DFT results

| crystal | case | method | summed IAO partial charge of the outer waters [e] |
|---|---|---|---|
| uncharged aqueous species [Hf(C6H6NO6)(OH)(H2O)3] | dodecahedral, singlet, ligand bound by 1 amine N and 3 carboxyl O; ligand, in any protonation state: nitrilotriacetate | ωB97M-V/SMD//B3LYP-D4 with 12 explicit outer waters | 0.09 |
| aqueous [Cu(C10H8N2)(H2O)4]²⁺ | octahedral, doublet, ligand bound by 2 ring N; ligand, in any protonation state: 2,2′-bipyridine | ωB97M-V/SMD//B3LYP-D4 with 12 explicit outer waters | 0.36 |